Formula  Space group  Method  Debye temperature from elastic constants [K]
CuPb2P3  Imm2  r2SCAN  241.3